{"formula": "atomic N adsorbed on bare hexagonal La2O3(0001)", "case": "coverage of 0.83 nm⁻²", "xc": "ωB97M-V//r2SCAN+rVV10", "remark": "not checked against measurements; a bond of the surface opens", "adsorption energy (negative if bound) [eV]": -1.85, "ΔE_ads relative to ½ N2(g) [eV]": 3.15}
{"formula": "melt-quenched amorphous InGaZnO4 (quench rate 270 K/ps)", "case": "O atom (bonded to 3 In and 1 Zn; 3.57 Å from the defect) at interstitial H (charge -1; as a hydroxyl; nearest metals Zn at 2.5 Å, In at 2.7 Å, Ga at 2.9 Å, In at 3.0 Å and In at 3.0 Å)", "xc": "HSE06 on r2SCAN geometries", "remark": "such values missed their lab check; a learned potential made the glass; it may ionize in a larger cell; metals trap two of the electrons, and in HSE06 such forms are almost never as stable as charge +1", "¹⁷O NMR quadrupolar coupling parameter C_Q [MHz]": 3.36}
{"formula": "reaction H2* + Br* → HBr* + H* on Si/Ti-terminated C54-TiSi2(131) (axes a < b < c)", "xc": "harmonic transition-state theory on RPBE//rev-vdW-DF2", "remark": "DFT didn't follow the whole path", "log₁₀(k1/s⁻¹), forward step, per site with θ = 1 for each adsorbed reactant, T = 200 °C": -8.7, "log₁₀(k1/s⁻¹), forward step, per site with θ = 1 for each adsorbed reactant, T = 300 °C": -4.9, "log₁₀(k1/s⁻¹), forward step, per site with θ = 1 for each adsorbed reactant, T = 400 °C": -2.3}
{"formula": "the gas-phase dissociation AlCl2(NEt2) → AlCl(NEt2) + Cl", "xc": "r2SCAN-D4//ωB97X-D3(BJ)", "remark": "not checked against measurements", "BDE(0 K) [eV]": 4.99}
{"formula": "the gas-phase dissociative ionization e⁻ + CoOCl2 → CoCl2 + O⁺ + 2 e⁻", "xc": "PBE0-D3(BJ)//ωB97X-D3(BJ)", "remark": "not checked against measurements", "thermochemical onset at 0 K [eV]": 15.50}
{"formula": "amorphous 1:3:6 indium-gallium-zinc oxide", "case": "Zn atom (neighbours O at 1.95, 2.04, 2.10 and 2.28 Å; nearest metal Zn at 2.78 Å; 1.68 Å from the defect) at an O vacancy (charge +1; the missing O was bonded to 1 Ga and 3 Zn; nearest metals Zn at 1.7 Å, Zn at 1.7 Å, Zn at 2.5 Å, Ga at 2.8 Å and Zn at 3.1 Å)", "xc": "LAK on r2SCAN geometries", "remark": "a learned potential made the glass; this form is never the stable one in HSE06", "s-projected atomic spin population (PAW sphere) [electrons]": 0.046, "p contribution to the atom's net spin in its projector augmented-wave (PAW) sphere [electrons]": 0.041, "local d spin magnetization in the PAW sphere [electrons]": 0.009}
{"formula": "near-interfacial V_O in an amorphous HfO2/SiO2 bilayer, both layers amorphous", "case": "1.2 Å into the amorphous HfO2 from interface 1, total charge 0, reaction: the O vacancy + H2 → 2 H on its cations", "xc": "RPBE", "remark": "one path at one site in one model; the H2 is bound to the site; not checked against measurements", "forward energy barrier [eV]": 0.13, "activation energy for the reverse reaction, Ea,r [eV]": 1.77, "energy difference between final and initial states, E_f − Ei [eV]": -1.64}
{"formula": "RhAl", "sg": "Pm-3m, No. 221", "case": "point defect V_Rh", "xc": "PBEsol + transition-state theory with r2SCAN vibrations", "remark": "the same calculation in r2SCAN missed its lab check on diffusion in compounds", "log10 of the defect diffusion coefficient in cm²/s at 300 °C": -31.1}
{"formula": "gas-phase dissociative ionization e⁻ + SiEtCl3 → SiCl3 + C2H5⁺ + 2 e⁻", "xc": "B2GP-PLYP-D3(BJ)//ωB97X-D3(BJ)", "remark": "not checked against measurements", "thermochemical onset at 0 K [eV]": 11.89}
{"formula": "gas-phase reaction Al(CH3)ClF → AlCl + CH3F", "xc": "RPBE//PBE0-D3(BJ)", "remark": "the same calculation in ωB97M-V missed its lab check on main-group barriers", "transition-state enthalpy relative to reactants at 298 K, one step [kJ/mol]": 387.8}
{"formula": "reaction Al(N(CH3)2)(Cp)* → Al(Cp)* + N(CH3)2* on Al-terminated Al3Ti(110)", "xc": "harmonic transition-state theory on rev-vdW-DF2", "remark": "this method missed its lab check on barriers", "decadic logarithm of the forward rate coefficient in s⁻¹ at 200 °C": 3.4, "decadic logarithm of the forward rate coefficient in s⁻¹ at 300 °C": 5.2, "decadic logarithm of the forward rate coefficient in s⁻¹ at 400 °C": 6.4, "log10 of the site-normalized backward rate constant in s⁻¹ at unit coverages, 300 °C": 6.6}
{"formula": "NiSi2", "sg": "Fm-3m, No. 225", "case": "point defect Co_Ni", "xc": "PBEsol", "remark": "not checked against measurements; the real crystal may never be dilute in its defects", "defect formation energy relative to the lowest-energy Co site at the Ni-rich limit where a native defect becomes spontaneous [eV]": 0.00, "defect formation energy relative to the lowest-energy Co site at the Si-rich limit where a native defect becomes spontaneous [eV]": 0.00, "formation energy above that of the most favorable Co site, for chemical potentials at the middle of their allowed range [eV]": 0.00}
{"formula": "N on O's site in amorphous Ga-Zn oxide (Ga:Zn = 1:5)", "case": "at an O site originally bonded to Ga at 1.80 Å, Ga at 1.82 Å, Zn at 1.96 Å, Fermi level at the conduction band minimum, against ½N2 and ½O2", "xc": "HISS", "remark": "a learned potential made the glass; not checked against measurements, and a related check on crystals missed; one site in one model", "formation energy in charge state -1 [eV]": 3.80}
{"formula": "gaseous Sn(OH)(acac)", "case": "name: (acetylacetonato)(hydroxo)tin", "xc": "ωB97X-D3(BJ)", "Sn partial atomic charge (Hirshfeld) [e]": 0.45, "Hirshfeld partial charge of the OH fragment [e]": -0.29, "Hirshfeld partial charge on the acetylacetonate (acac) group [e]": -0.15}
{"formula": "bare Cu(111)", "case": "reaction Hf(NMe2)4 → C8H23HfN4* + H* (by C-H scission; Hf(NMe2)4 = tetrakis(dimethylamido)hafnium) at a full inhibitor layer of 2,2,6,6-tetramethyl-3,5-heptanedione (enol) (bound by Hthd → C11H19O2* + ½ H2; 1.3 per nm²), less one molecule per cell,, 1.48 nm² cell, gas at 10 Pa", "xc": "transition-state theory on rev-vdW-DF2//r2SCAN+rVV10", "remark": "not checked against measurements; assumes that the H is carried off; with estimated vibrations", "common logarithm of the net per-site reaction rate in s⁻¹ at 150 °C, competition from other reactions ignored": 0.0, "common logarithm of the net per-site reaction rate in s⁻¹ at 250 °C, competition from other reactions ignored": -1.1, "common logarithm of the net per-site reaction rate in s⁻¹ at 350 °C, competition from other reactions ignored": -1.7}
{"formula": "P42/nmc-phase Hf0.5Zr0.5O2 whose cation sites are 6.25% B and whose O sites are 1.56% vacant, the vacancies compensating the dopant", "case": "fully relaxed, single Hf15Zr15B2O63 SQS", "xc": "r2SCAN+rVV10", "remark": "the tetragonal cell is distorted, and is tetragonal only on average", "average Bader charge of B [e]": 2.43, "average Bader charge of Hf [e]": 2.73, "average Bader charge of Zr [e]": 2.70, "average Bader charge of O [e]": -1.37}
{"formula": "InAs (F-43m) with Mg replacing 3.12% of the In atoms (5.6×10²⁰ cm⁻³)", "case": "without spin-orbit coupling, r2SCAN+rVV10 cell size and shape kept as before doping, periodically spaced neutral dopants", "xc": "HSE06 on r2SCAN geometries", "remark": "this method missed its lab check", "increase in the optical gap ΔEg,opt [eV]": 0.438, "m*_opt (holes) [mₑ]": 0.460, "unscreened plasma frequency [eV]": 1.29}
{"formula": "O_Te in free-standing monolayer GaTe", "xc": "r2SCAN+rVV10", "remark": "not checked against measurements", "zero-charge defect formation energy, reservoirs O2 gas and elemental solid Te [eV]": -1.49}
{"formula": "bare Mo(110)", "case": "inhibitor layer of FC6H4NH2 (bound by FC6H4NH2 → C6H5NF* + ½ H2), 1.54 nm² cell, 0.7 molecules per nm²", "xc": "r2SCAN+rVV10", "vacuum level relative to the Fermi level, E_vac − EF [eV]": 4.32}
{"formula": "Sn + Ba system (two neutral atoms in free space)", "case": "head-on impact, CM-frame energies, lowest electronic state obtained", "xc": "scalar-relativistic Hartree-Fock", "remark": "not checked against measurements", "distance of closest approach at 1000 eV [Å]": 0.747, "distance of closest approach at 3000 eV [Å]": 0.535}
{"formula": "adsorbate-free GaN(10-10)", "case": "reaction Si (adatom) + Ga (top layer) → Si (top layer) + Ga (adatom) (incorporation of an adatom), 1.32 nm² slab cell", "xc": "rev-vdW-DF2//r2SCAN+rVV10", "remark": "not checked against measurements", "E_inc (negative = favorable) [eV]": -1.67}
{"formula": "defective monoclinic ZrO2 (P21/c) containing non-charge-compensated O vacancies, 3.12% of O sites", "case": "fully relaxed Zr32O62 supercell", "xc": "LDA", "remark": "not checked against measurements; the gap is narrow, which makes responses unsure", "tr(ε^S)/3 (static, relative)": 20.2, "average high-frequency dielectric constant ε∞": 6.19, "lowest principal low-frequency permittivity at constant strain, electronic plus ionic": 16.4, "intermediate principal static κ at fixed strain": 21.3, "maximum principal value of the clamped static dielectric tensor (constant strain)": 23.1}
{"formula": "tetragonal (P42/nmc) Hf0.5Zr0.5O2 with Gd on 6.25% of the cation sites, Ga on 6.25% of the cation sites and compensating vacancies on 3.12% of the O sites", "case": "stress-free, one quasi-random Hf14Zr14Gd2Ga2O62 cell", "xc": "PBEsol", "remark": "not checked against measurements; 4f levels left out", "computed bandgap (counting any defect levels) [eV]": 4.0}
{"formula": "Ruddlesden-Popper Sr3Ti2O7 with 1 Al for Ti and 1 Nb for Ti in 2 formula units", "case": "lowest arrangement found, stress-free, space group Amm2, the ideal Ruddlesden-Popper cell's axes a ≤ b", "xc": "LDA", "remark": "not checked against measurements", "lattice parameter along the a axis [Å]": 3.841, "b [Å]": 3.841, "c-axis lattice constant [Å]": 20.103, "cell volume per formula unit [Å³]": 148.32, "mean interoctahedral B–X–B bond angle [deg]": 178.5}